Q: What does DFT (r2SCAN) give for In3Li (space group P6_3/mmc, #194) (remark: doubtful)?
A: The density of states N(E) averaged over approximately EF ± 0.2 eV is 0.338 states/eV per atom.

Task: estimate the DFT (PBEsol) result for TaNbN2 (space group Imm2) (-2% biaxial strain in the (100) plane).
Answer: density of states N(E) averaged over approximately EF ± 0.2 eV 0.076 states/eV per atom, energy relative to the unstrained structure 21.46 meV per atom and mean in-plane normal stress in the tension-positive convention -16.36 GPa

Q: What does PBE+D3(BJ) give for MoNbSe2Te2 (space group P-6m2, #187)?
A: The density of states N(E) averaged over approximately EF ± 0.2 eV is 0.813 states/eV per atom.

Task: estimate the r2SCAN+rVV10 result for HgGe2SnTe5 (space group P3m1, #156).
Answer: density of states N(E) averaged over approximately EF ± 0.2 eV 0.517 states/eV per atom